DFT results

BrIPd (P2₁, monoclinic) was studied in HSE06+D3, where its formation energy from the elements equals -0.3 eV per atom.